Calculated properties

With DFT (PBEsol), we obtain for Al2ZrN (Cmmm) an electronic density of states near the Fermi level (within about 0.2 eV) of 0.514 states/eV per atom, a shear modulus (VRH average) of 67.06 GPa, a Young's modulus E in the Hill approximation of 174.8 GPa, a Poisson's ratio (Hill) of 0.303, a longitudinal sound velocity v_l (polycrystalline) of 7.039 km/s and a v_t (polycrystal) of 3.740 km/s.
Calculations on SnCaTeO6 (P312) with MACE-MPA-0 (machine-learned potential) yield a bulk elastic modulus of 96 GPa.
With HLE17, we obtain for ordered Sr0.5Ba0.5O2 (C2/m) (remark: doubtful) a CBM effective mass of 0.91 mₑ.
Calculations on Sn6AuPt (R-3) with DFT-LDA yield an electronic density of states near the Fermi level (within about 0.2 eV) of 0.424 states/eV per atom.